{"compound": "amorphous lanthanum silicon oxide (Si/(La+Si) = 0.42)", "method": "r2SCAN+rVV10", "remark": "a learned potential made the glass", "c_v (harmonic, 500 K) [J g⁻¹ K⁻¹]": 0.488, "c_v (harmonic, 600 K) [J g⁻¹ K⁻¹]": 0.508}
{"compound": "amorphous silicon yttrium germanium oxide (Y/(Si+Y+Ge) = 0.15, Ge/(Si+Y+Ge) = 0.11)", "method": "r2SCAN+rVV10", "remark": "a learned potential made the glass", "c_v (harmonic, 100 K) [J g⁻¹ K⁻¹]": 0.243, "c_v (harmonic, 150 K) [J g⁻¹ K⁻¹]": 0.370, "c_v (harmonic, 200 K) [J g⁻¹ K⁻¹]": 0.474, "c_v (harmonic, 250 K) [J g⁻¹ K⁻¹]": 0.559, "c_v (harmonic, 300 K) [J g⁻¹ K⁻¹]": 0.630, "c_v (harmonic, 400 K) [J g⁻¹ K⁻¹]": 0.736}
{"compound": "a-As2Te3", "method": "r2SCAN+rVV10", "remark": "a learned potential made the glass", "c_v (harmonic, 100 K) [J g⁻¹ K⁻¹]": 0.184, "c_v (harmonic, 150 K) [J g⁻¹ K⁻¹]": 0.208, "c_v (harmonic, 200 K) [J g⁻¹ K⁻¹]": 0.218, "c_v (harmonic, 250 K) [J g⁻¹ K⁻¹]": 0.224, "c_v (harmonic, 300 K) [J g⁻¹ K⁻¹]": 0.227, "c_v (harmonic, 400 K) [J g⁻¹ K⁻¹]": 0.230}
{"compound": "amorphous silicon boron aluminum oxide (B/(Si+B+Al) = 0.32, Al/(Si+B+Al) = 0.1)", "method": "r2SCAN+rVV10", "remark": "a learned potential made the glass", "c_v (harmonic, 500 K) [J g⁻¹ K⁻¹]": 1.04, "c_v (harmonic, 600 K) [J g⁻¹ K⁻¹]": 1.11}
{"compound": "Fe-B-Hf metallic glass (28 at.% B and 5 at.% Hf, balance Fe)", "method": "r²SCAN", "remark": "a learned potential made the glass", "c_v (harmonic, 100 K) [J g⁻¹ K⁻¹]": 0.202, "c_v (harmonic, 150 K) [J g⁻¹ K⁻¹]": 0.295, "c_v (harmonic, 200 K) [J g⁻¹ K⁻¹]": 0.355, "c_v (harmonic, 250 K) [J g⁻¹ K⁻¹]": 0.395, "c_v (harmonic, 300 K) [J g⁻¹ K⁻¹]": 0.421, "c_v (harmonic, 400 K) [J g⁻¹ K⁻¹]": 0.453}
{"compound": "a-Y6.6O63.6Al11.9Si17.9", "method": "r2SCAN+rVV10", "remark": "a learned potential made the glass", "c_v (harmonic, 500 K) [J g⁻¹ K⁻¹]": 0.840, "c_v (harmonic, 600 K) [J g⁻¹ K⁻¹]": 0.887}
{"compound": "a-Ti-N-Zr-Y (19 at.% N, 14 at.% Zr and 12 at.% Y, balance Ti)", "method": "r²SCAN", "remark": "a learned potential made the glass; some cells are partly ordered", "c_v (harmonic, 500 K) [J g⁻¹ K⁻¹]": 0.451, "c_v (harmonic, 600 K) [J g⁻¹ K⁻¹]": 0.458}
{"compound": "amorphous Si59Na33B8 oxide", "method": "r2SCAN+rVV10", "remark": "a learned potential made the glass", "c_v (harmonic, 100 K) [J g⁻¹ K⁻¹]": 0.342, "c_v (harmonic, 150 K) [J g⁻¹ K⁻¹]": 0.502, "c_v (harmonic, 200 K) [J g⁻¹ K⁻¹]": 0.627, "c_v (harmonic, 250 K) [J g⁻¹ K⁻¹]": 0.729, "c_v (harmonic, 300 K) [J g⁻¹ K⁻¹]": 0.813, "c_v (harmonic, 400 K) [J g⁻¹ K⁻¹]": 0.939}
{"compound": "amorphous silicon potassium oxide (Si0.77K0.23O1.655)", "method": "r2SCAN+rVV10", "remark": "a learned potential made the glass", "c_v (harmonic, 500 K) [J g⁻¹ K⁻¹]": 0.932, "c_v (harmonic, 600 K) [J g⁻¹ K⁻¹]": 0.987}
{"compound": "a-Se-As-Ge (15 at.% As and 13 at.% Ge, balance Se)", "method": "r2SCAN+rVV10", "remark": "a learned potential made the glass", "c_v (harmonic, 100 K) [J g⁻¹ K⁻¹]": 0.221, "c_v (harmonic, 150 K) [J g⁻¹ K⁻¹]": 0.264, "c_v (harmonic, 200 K) [J g⁻¹ K⁻¹]": 0.286, "c_v (harmonic, 250 K) [J g⁻¹ K⁻¹]": 0.298, "c_v (harmonic, 300 K) [J g⁻¹ K⁻¹]": 0.304, "c_v (harmonic, 400 K) [J g⁻¹ K⁻¹]": 0.312}
{"compound": "amorphous zinc indium silicon gallium oxide (In/(Zn+In+Si+Ga) = 0.26, Si/(Zn+In+Si+Ga) = 0.15, Ga/(Zn+In+Si+Ga) = 0.13)", "method": "r2SCAN+rVV10", "remark": "a learned potential made the glass", "c_v (harmonic, 500 K) [J g⁻¹ K⁻¹]": 0.548, "c_v (harmonic, 600 K) [J g⁻¹ K⁻¹]": 0.567}
{"compound": "amorphous tantalum aluminum hafnium silicon oxide (Al/(Ta+Al+Hf+Si) = 0.36, Hf/(Ta+Al+Hf+Si) = 0.13, Si/(Ta+Al+Hf+Si) = 0.07)", "method": "r2SCAN+rVV10", "remark": "a learned potential made the glass", "c_v (harmonic, 500 K) [J g⁻¹ K⁻¹]": 0.442, "c_v (harmonic, 600 K) [J g⁻¹ K⁻¹]": 0.462}